First-principles data

We ran r²SCAN+rVV10 on a shorted capacitor of tetragonal (P4mm) KNbO3 (001) between Ru-ended RuAl(001) electrodes (16 cation planes thick, ending in NbO2 below and KO above, CsCl-type RuAl strained to fit the film, abrupt single-domain model) (remark: not checked against measurements; the electrode is strained by up to 5.8%; carriers spilled into the film in r2SCAN+rVV10, so barriers and fields reflect a pinned band edge, not the interface) and found that its top-electrode voltage needed to cancel the built-in energy bias between the two polarities, to first order is -0.14 V.